Computed values

Crystal; Case; Method; Remark; Result
amorphous InGaZnO4; "O atom (of a hydroxyl; neighbours Ga at 1.96 Å (which has 5 O), Zn at 2.12 Å (4 O), In at 2.40 Å (5 O); H at 0.996 Å; 1.0 Å from the defect) at interstitial H (charge +1; as a hydroxyl; nearest metals Ga at 2.5 Å, Zn at 2.6 Å, Zn at 2.7 Å, In at 2.7 Å and Zn at 3.1 Å), broadening of 1 eV, energy axis shifted so the ZnO peak matches experiment"; r²SCAN with a full core hole; "not checked against measurements; a learned potential made the glass"; "σ_peak (O K-edge absorption, 1st of 3 peaks) 1.09 Mb; oxygen K-edge photoabsorption cross section at peak 2 of 3 1.21 Mb; O K-edge absorption cross section at the 3rd of 3 peaks 0.44 Mb"
amorphous In-Ga-Zn oxide (In:Ga:Zn = 1:2:1); O atom (neighbours Ga at 1.87 Å (which has 5 O), Ga at 1.88 Å (5 O), Zn at 2.01 Å (5 O)), defect-free, quenched sample 1, 1 eV broadening, energy scale calibrated to ZnO's measured peak; r²SCAN with a full core hole; "not checked against measurements; a learned potential made the glass"; "σ_peak (O K-edge absorption, 1st of 5 peaks) 0.79 Mb; oxygen K-edge photoabsorption cross section at peak 2 of 5 0.75 Mb; O K-edge absorption cross section at the 3rd of 5 peaks 1.09 Mb; σ_peak (O K-edge, peak 4 of 5) 0.59 Mb; σ_peak (O K-edge, peak 5 of 5) 0.43 Mb"
indium zinc oxide (amorphous, 1 In per 3 Zn); "O atom (neighbours Zn at 1.92 Å (which has 3 O), Zn at 2.05 Å (4 O), Zn at 2.06 Å (4 O), In at 2.18 Å (5 O); 2.78 Å from the defect) at an O vacancy (charge +2; the missing O was bonded to 4 Zn; nearest metals Zn at 2.4 Å, Zn at 2.5 Å, Zn at 2.5 Å, Zn at 2.6 Å and Zn at 2.8 Å), broadening of 1 eV, energy axis shifted so the ZnO peak matches experiment"; LAK with a full core hole on r²SCAN geometries; "not checked against measurements; a learned potential made the glass"; "σ_peak (O K-edge absorption, 1st of 4 peaks) 1.02 Mb; oxygen K-edge photoabsorption cross section at peak 2 of 4 0.50 Mb; O K-edge absorption cross section at the 3rd of 4 peaks 0.49 Mb; σ_peak (O K-edge, peak 4 of 4) 0.47 Mb"
amorphous InGaZnO_x (In/Ga/Zn molar ratio 4/1/1); O atom (neighbours Zn at 1.96 Å (which has 4 O), In at 2.02 Å (5 O), In at 2.12 Å (6 O)), pristine, quenched model 2, 1 eV broadening, energies calibrated against the measured ZnO peak; LAK with a full core hole on r²SCAN geometries; "not checked against measurements; a learned potential made the glass"; "σ_peak (O K-edge absorption, 1st of 3 peaks) 1.08 Mb; oxygen K-edge photoabsorption cross section at peak 2 of 3 0.51 Mb; O K-edge absorption cross section at the 3rd of 3 peaks 0.60 Mb"
amorphous InGaZnO_x (In/Ga/Zn molar ratio 5/1/3); O atom (neighbours Zn at 1.94 Å (which has 4 O), In at 2.16 Å (6 O), In at 2.17 Å (6 O), In at 2.23 Å (6 O)), pristine, quenched model 4, 1 eV broadening, energies calibrated against the measured ZnO peak; r²SCAN with half a core hole; "not checked against measurements; a learned potential made the glass"; "σ_peak (O K-edge absorption, 1st of 3 peaks) 1.27 Mb; oxygen K-edge photoabsorption cross section at peak 2 of 3 1.32 Mb; O K-edge absorption cross section at the 3rd of 3 peaks 0.30 Mb"